At the RPBE at r2SCAN's lattice level, an Al vacancy defect paired with a N-for-O substitution (Vac$_{Al}$–N$_{O}$) in theta-aluminium oxide (charge 0, at a 3-fold site of O, Cs symmetry) shows a bond length r(N–O) in the defect centre of 1.289 Å.
According to r²SCAN, a Ti-for-Zr substitution paired with a N-for-O substitution (Ti$_{Zr}$–N$_{O}$) in baddeleyite (zirconium oxide) (charge +2, at a 3-fold site of O, C1 symmetry) has a bond length r(N–O) in the defect centre of 1.371 Å and a total spin magnetic moment of 1 Bohr magnetons.